DFT (PBEsol) run on MgCdHg₂Te₄ (R3m, no. 160) finished: bulk modulus B0 = 40 GPa
HISS run on Zr6AlSnC2 (Fm-3m) finished: N(E) within ~0.2 eV of EF = 0.495 states/eV per atom
PBEsol+DMFT run on FeRuPt₄Ni₄ (P4mm, no. 99) finished: largest long-lived d-shell local moment in the paramagnetic state = 2.533 Bohr magnetons, maximum equal-time d-shell moment = 2.756 Bohr magnetons
DFT (PBEsol) run on FePdPt₂Ni₄ (P4̄m2, no. 115), at 12 GPa finished: net magnetic moment μ = 0.81 μB per atom